Simulation summary

We ran HSE06 on r²SCAN geometries on an O atom (neighbours Ga at 1.88 Å (which has 4 O), Ga at 1.89 Å (3 O), Ga at 1.92 Å (4 O); 3.01 Å from the defect) at an O vacancy (charge 0; the missing O was bonded to 1 In and 2 Ga; nearest metals Ga at 1.7 Å, In at 1.9 Å, Ga at 2.4 Å, In at 3.3 Å and Ga at 3.4 Å) in amorphous InGaZnO4 (cooled at 3 K/ps) (remark: such values missed their lab check; a learned potential made the glass) and found that its quadrupole coupling C_Q of ¹⁷O is 5.41 MHz and its field-gradient asymmetry η is 0.58.

When an O atom (bonded to 2 In and 2 Zn; to 1 In and 3 Zn without the defect; 2.68 Å from the defect) at an O vacancy (charge +2; the missing O was bonded to 1 In and 3 Zn; nearest metals Zn at 2.1 Å, In at 2.2 Å, Zn at 2.3 Å, Zn at 2.4 Å and In at 3.4 Å) in amorphous In-Zn-O with In:Zn = 1:3 is calculated with LAK on r²SCAN geometries (remark: such values missed their lab check; a learned potential made the glass; includes a lasting rearrangement of the glass; the sign means little, as η is near 1), the quadrupole coupling C_Q of ¹⁷O is 2.69 MHz.

When an O atom (bonded to 4 Zn; 3.31 Å from the defect) at an O vacancy holding one H (charge -1; as H on metal; the missing O was bonded to 2 In and 2 Zn; nearest metals Zn at 1.6 Å, In at 1.9 Å, Zn at 2.3 Å, In at 2.8 Å and Zn at 3.5 Å) in amorphous In-Ga-Zn-O (In:Ga:Zn = 1:1:2) is calculated with LAK on r²SCAN geometries (remark: such values missed their lab check; a learned potential made the glass; metals trap two of the electrons, and in HSE06 such forms are almost never as stable as charge +1), the quadrupole coupling C_Q of ¹⁷O is 1.78 MHz.

We ran LAK on r²SCAN geometries on an O atom (bonded to 2 Ga and 1 Zn; 3.07 Å from the defect) at an O vacancy holding one H (charge -1; as H on metal; the missing O was bonded to 2 Ga and 1 Zn; nearest metals Zn at 1.9 Å, Ga at 2.0 Å, Ga at 2.7 Å, Ga at 3.2 Å and In at 3.4 Å) in amorphous In-Ga-Zn-O (In:Ga:Zn = 1:3:2) (remark: such values missed their lab check; a learned potential made the glass; metals trap two of the electrons, and in HSE06 such forms are almost never as stable as charge +1) and found that its quadrupole coupling C_Q of ¹⁷O is 4.43 MHz.

When an O atom (bonded to 1 In and 3 Zn at 1.92 to 2.16 Å) in amorphous In-Zn-O with In:Zn = 1:1 (melt-quench model no. 1, without defects) is calculated with r²SCAN with semicore states (remark: such values missed their lab check; a learned potential made the glass), the quadrupole coupling C_Q of ¹⁷O is 2.36 MHz.

When an O atom (bonded to 2 In and 1 Ga; 3.60 Å from the defect) at interstitial H (charge +1; as a hydroxyl; nearest metals Zn at 2.5 Å, In at 2.5 Å, Zn at 2.7 Å, In at 2.8 Å and Ga at 3.5 Å) in amorphous In-Ga-Zn-O (In:Ga:Zn = 3:1:2) is calculated with HSE06 on r²SCAN geometries (remark: such values missed their lab check; a learned potential made the glass; includes a lasting rearrangement of the glass), the quadrupole coupling C_Q of ¹⁷O is 5.44 MHz.

When an O atom (bonded to 2 In and 2 Zn; 2.71 Å from the defect) at interstitial H (charge -1; as a hydroxyl; nearest metals In at 2.6 Å, Zn at 2.7 Å, In at 2.8 Å, Zn at 2.8 Å and Zn at 2.9 Å) in amorphous In-Zn-O with In:Zn = 1:2 is calculated with LAK on r²SCAN geometries (remark: such values missed their lab check; a learned potential made the glass; metals trap two of the electrons, and in HSE06 such forms are almost never as stable as charge +1; includes a lasting rearrangement of the glass), the quadrupole coupling C_Q of ¹⁷O is 1.53 MHz.

We ran HSE06 on r²SCAN geometries on an O atom (bonded to 2 In and 1 Ga; 3.51 Å from the defect) at an O vacancy (charge +2; the missing O was bonded to 4 In; nearest metals In at 2.1 Å, In at 2.3 Å, In at 2.7 Å, In at 2.9 Å and In at 3.2 Å) in amorphous In-Ga-Zn-O (In:Ga:Zn = 10:1:1) (remark: such values missed their lab check; a learned potential made the glass) and found that its quadrupole coupling C_Q of ¹⁷O is 3.30 MHz.

When an O atom (bonded to 2 In and 1 Ga at 1.85 to 2.26 Å) in amorphous In-Ga-O with In:Ga = 3:1 (melt-quench model no. 3, without defects) is calculated with LAK on r²SCAN geometries (remark: such values missed their lab check; a learned potential made the glass), the quadrupole coupling C_Q of ¹⁷O is -2.89 MHz.

When an O atom (bonded to 2 In, 1 Ga and 1 Zn at 1.99 to 2.23 Å) in amorphous In-Ga-Zn-O (In:Ga:Zn = 4:1:1) (melt-quench model no. 4, without defects) is calculated with HSE06 on r²SCAN geometries (remark: such values missed their lab check; a learned potential made the glass), the quadrupole coupling C_Q of ¹⁷O is 3.07 MHz.

We ran HSE06 on r²SCAN geometries on an O atom (bonded to 2 In and 2 Zn; 3.83 Å from the defect) at interstitial H (charge -1; as H on metal; nearest metals Ga at 1.7 Å, In at 1.8 Å, Zn at 2.7 Å, In at 3.2 Å and In at 3.3 Å) in amorphous In-Ga-Zn-O (In:Ga:Zn = 3:1:1) (remark: such values missed their lab check; a learned potential made the glass; usually not the lowest form at this charge) and found that its quadrupole coupling C_Q of ¹⁷O is 4.43 MHz.

We ran r2SCAN on an O atom (bonded to 3 Ga; 2.87 Å from the defect) at an O vacancy holding one H (charge -1; as H on metal; the missing O was bonded to 2 Ga and 2 Zn; nearest metals Ga at 1.8 Å, Ga at 2.2 Å, Zn at 2.4 Å, Zn at 2.6 Å and Zn at 2.9 Å) in amorphous In-Ga-Zn-O (In:Ga:Zn = 1:3:6) (remark: such values missed their lab check; a learned potential made the glass; metals trap two of the electrons, and in HSE06 such forms are almost never as stable as charge +1) and found that its quadrupole coupling C_Q of ¹⁷O is 6.02 MHz and its field-gradient asymmetry η is 0.32.

When an O atom (bonded to 2 Ga and 1 Zn; 2.70 Å from the defect) at interstitial H (charge -1; as H on metal; nearest metals Ga at 1.6 Å, Ga at 2.5 Å, Ga at 2.8 Å, Ga at 3.0 Å and Ga at 3.3 Å) in amorphous Ga-Zn-O with Ga:Zn = 5:1 is calculated with r2SCAN (remark: such values missed their lab check; a learned potential made the glass; usually not the lowest form at this charge), the quadrupole coupling C_Q of ¹⁷O is 6.37 MHz and the field-gradient asymmetry η is 0.52.

We ran LAK on r²SCAN geometries on an O atom (bonded to 1 Ga and 3 Zn; 2.84 Å from the defect) at an O vacancy holding one H (charge -1; as H on metal; the missing O was bonded to 2 Ga and 1 Zn; nearest metals Ga at 1.6 Å, Ga at 1.7 Å, Zn at 2.1 Å, Zn at 2.6 Å and Zn at 3.5 Å) in amorphous Ga-Zn-O with Ga:Zn = 1:2 (remark: such values missed their lab check; a learned potential made the glass; metals trap two of the electrons, and in HSE06 such forms are almost never as stable as charge +1) and found that its quadrupole coupling C_Q of ¹⁷O is 1.73 MHz.

When an O atom (bonded to 3 Ga; 3.12 Å from the defect) at an O vacancy (charge +2; the missing O was bonded to 3 Ga; nearest metals Ga at 2.1 Å, Ga at 2.4 Å, Ga at 3.0 Å, Ga at 3.2 Å and Ga at 3.5 Å) in amorphous Ga2O3 is calculated with r2SCAN (remark: such values missed their lab check; a learned potential made the glass; the structure isn't a minimum in HSE06; includes a lasting rearrangement of the glass), the quadrupole coupling C_Q of ¹⁷O is 4.92 MHz and the field-gradient asymmetry η is 0.68.

When an O atom (bonded to 2 Ga and 1 Zn at 1.86 to 1.97 Å) in amorphous In-Ga-Zn-O (In:Ga:Zn = 2:2:1) (melt-quench model no. 6, without defects) is calculated with r²SCAN with semicore states (remark: such values missed their lab check; a learned potential made the glass), the quadrupole coupling C_Q of ¹⁷O is 5.20 MHz.

We ran HSE06 on r²SCAN geometries on an O atom (bonded to 1 In, 1 Ga and 2 Zn at 1.90 to 2.35 Å) in amorphous In-Ga-Zn-O (In:Ga:Zn = 5:1:3) (melt-quench model no. 1, without defects) (remark: such values missed their lab check; a learned potential made the glass) and found that its quadrupole coupling C_Q of ¹⁷O is -2.03 MHz.

We ran LAK on r²SCAN geometries on an O atom (bonded to 2 In and 1 Ga; to 1 In, 1 Ga and 1 Zn without the defect; 3.36 Å from the defect) at interstitial H (charge +1; as a hydroxyl; nearest metals Zn at 2.5 Å, In at 2.6 Å, Ga at 2.6 Å, In at 3.3 Å and Ga at 3.4 Å) in amorphous In-Ga-Zn-O (In:Ga:Zn = 4:2:3) (remark: such values missed their lab check; a learned potential made the glass; includes a lasting rearrangement of the glass) and found that its quadrupole coupling C_Q of ¹⁷O is 5.28 MHz.

When an O atom (bonded to 4 In; 3.27 Å from the defect) at an O vacancy holding one H (charge +1; as H on metal; the missing O was bonded to 3 In; nearest metals In at 1.9 Å, In at 2.0 Å, In at 2.9 Å, In at 3.6 Å and In at 3.7 Å) in a-In2O3 is calculated with r2SCAN (remark: such values missed their lab check; a learned potential made the glass; the sign means little, as η is near 1), the quadrupole coupling C_Q of ¹⁷O is 1.86 MHz and the field-gradient asymmetry η is 1.

We ran r2SCAN on an O atom (bonded to 2 In and 2 Zn; 2.63 Å from the defect) at an O vacancy holding one H (charge -1; as H on metal; the missing O was bonded to 3 In and 1 Zn; nearest metals In at 2.0 Å, In at 2.1 Å, Zn at 2.3 Å, In at 2.5 Å and Zn at 3.3 Å) in amorphous In-Ga-Zn oxide (In:Ga:Zn = 2:1:1) (remark: such values missed their lab check; a learned potential made the glass; it may ionize in a larger cell; metals trap two of the electrons, and in HSE06 such forms are almost never as stable as charge +1; includes a lasting rearrangement of the glass) and found that its quadrupole coupling C_Q of ¹⁷O is -1.55 MHz and its field-gradient asymmetry η is 0.81.

When an O atom (neighbours In at 2.13 Å (which has 5 O), Zn at 2.15 Å (4 O), In at 2.17 Å (5 O), In at 2.18 Å (5 O); 2.94 Å from the defect) at an O vacancy holding one H (charge -1; as H on metal; the missing O was bonded to 3 In and 1 Ga; nearest metals Ga at 2.0 Å, In at 2.3 Å, In at 2.3 Å, In at 2.8 Å and Zn at 3.5 Å) in amorphous In-Ga-Zn-O (In:Ga:Zn = 3:2:1) is calculated with r2SCAN (remark: such values missed their lab check; a learned potential made the glass; it may ionize in a larger cell; metals trap two of the electrons, and in HSE06 such forms are almost never as stable as charge +1; includes a lasting rearrangement of the glass), the quadrupole coupling C_Q of ¹⁷O is 3.24 MHz and the field-gradient asymmetry η is 0.16.

We ran r2SCAN on an O atom (bonded to 3 Ga at 1.85 to 1.96 Å) (the lower in coupling of 2 such) in amorphous In-Ga-O with In:Ga = 1:5 (melt-quench model no. 1, without defects) (remark: such values missed their lab check; a learned potential made the glass) and found that its quadrupole coupling C_Q of ¹⁷O is 4.80 MHz and its field-gradient asymmetry η is 0.35.

When an O atom (bonded to 2 In and 2 Zn; 3.00 Å from the defect) at interstitial H (charge +1; as a hydroxyl; nearest metals Zn at 2.4 Å, Zn at 2.5 Å, In at 2.6 Å, In at 2.7 Å and In at 2.9 Å) in amorphous In-Zn-O with In:Zn = 2:1 is calculated with HSE06 on r²SCAN geometries (remark: such values missed their lab check; a learned potential made the glass; the sign means little, as η is near 1), the quadrupole coupling C_Q of ¹⁷O is -1.05 MHz.

We ran HSE06 on r²SCAN geometries on an O atom (bonded to 2 Ga and 2 Zn; 3.50 Å from the defect) at an O vacancy (charge 0; the missing O was bonded to 1 In, 1 Ga and 1 Zn; nearest metals Ga at 1.5 Å, Zn at 1.6 Å, In at 2.2 Å, Zn at 3.3 Å and Zn at 3.4 Å) in amorphous In-Ga-Zn-O (In:Ga:Zn = 2:1:2) (remark: such values missed their lab check; a learned potential made the glass) and found that its quadrupole coupling C_Q of ¹⁷O is -3.23 MHz.

We ran r2SCAN on an O atom (bonded to 1 In, 1 Ga and 2 Zn; to 1 In, 1 Ga and 1 Zn without the defect; 2.83 Å from the defect) at an O vacancy holding one H (charge -1; as H on metal; the missing O was bonded to 3 In and 1 Ga; nearest metals Ga at 2.3 Å, In at 2.3 Å, In at 2.4 Å, In at 2.5 Å and Zn at 3.1 Å) in amorphous In-Ga-Zn-O (In:Ga:Zn = 1:2:1) (remark: such values missed their lab check; a learned potential made the glass; it may ionize in a larger cell; metals trap two of the electrons, and in HSE06 such forms are almost never as stable as charge +1; includes a lasting rearrangement of the glass) and found that its quadrupole coupling C_Q of ¹⁷O is 2.83 MHz and its field-gradient asymmetry η is 0.87.

When an O atom (bonded to 2 In, 1 Ga and 1 Zn; 2.88 Å from the defect) at an O vacancy holding one H (charge +1; as H on metal; the missing O was bonded to 3 In; nearest metals In at 2.1 Å, In at 2.3 Å, In at 2.6 Å, In at 2.9 Å and In at 3.3 Å) in amorphous In-Ga-Zn-O (In:Ga:Zn = 5:1:6) is calculated with r2SCAN (remark: such values missed their lab check; a learned potential made the glass), the quadrupole coupling C_Q of ¹⁷O is -2.86 MHz and the field-gradient asymmetry η is 0.78.

When an O atom (neighbours Ga at 1.91 Å (which has 4 O), Zn at 2.08 Å (4 O), In at 2.25 Å (5 O), In at 2.31 Å (5 O); 2.26 Å from the defect) at an O vacancy (charge +2; the missing O was bonded to 1 In and 2 Ga; nearest metals In at 2.2 Å, Ga at 2.2 Å, Ga at 2.3 Å, In at 3.4 Å and Zn at 3.4 Å) in amorphous In-Ga-Zn-O (In:Ga:Zn = 2:3:1) is calculated with LAK on r²SCAN geometries (remark: such values missed their lab check; a learned potential made the glass), the quadrupole coupling C_Q of ¹⁷O is -2.85 MHz and the field-gradient asymmetry η is 0.79.

We ran r2SCAN on an O atom (bonded to 3 Ga; 2.73 Å from the defect) at interstitial H (charge -1; as H on metal; nearest metals Ga at 1.6 Å, Zn at 2.5 Å, Ga at 2.7 Å, In at 2.9 Å and In at 3.3 Å) in amorphous In-Ga-Zn oxide (In:Ga:Zn = 1:4:1) (remark: such values missed their lab check; a learned potential made the glass; usually not the lowest form at this charge) and found that its quadrupole coupling C_Q of ¹⁷O is 4.26 MHz and its field-gradient asymmetry η is 0.67.

We ran HSE06 on r²SCAN geometries on an O atom (bonded to 3 In and 1 Ga; 3.43 Å from the defect) at an O vacancy (charge +2; the missing O was bonded to 1 In and 2 Ga; nearest metals Ga at 1.9 Å, In at 2.5 Å, Ga at 2.7 Å, In at 3.4 Å and Ga at 3.5 Å) in amorphous In-Ga oxide (In:Ga = 1:1) (remark: such values missed their lab check; a learned potential made the glass; includes a lasting rearrangement of the glass) and found that its quadrupole coupling C_Q of ¹⁷O is 3.26 MHz.

We ran HSE06 on r²SCAN geometries on an O atom (bonded to 2 Ga and 1 Zn at 1.85 to 1.99 Å) in amorphous Ga-Zn oxide (Ga:Zn = 2:1) (defect-free, quenched sample 2) (remark: such values missed their lab check; a learned potential made the glass) and found that its quadrupole coupling C_Q of ¹⁷O is 5.54 MHz.

We ran HSE06 on r²SCAN geometries on an O atom (bonded to 1 In and 2 Ga; 3.87 Å from the defect) at an O vacancy (charge +2; the missing O was bonded to 1 In and 2 Ga; nearest metals In at 1.9 Å, Ga at 2.0 Å, Ga at 2.1 Å, In at 3.3 Å and In at 3.4 Å) in amorphous In-Ga-O with In:Ga = 1:2 (remark: such values missed their lab check; a learned potential made the glass; includes a lasting rearrangement of the glass) and found that its quadrupole coupling C_Q of ¹⁷O is 6.02 MHz.